Calculations on a sheet of CrBr3 with LDA yield an EA of 5.08 eV.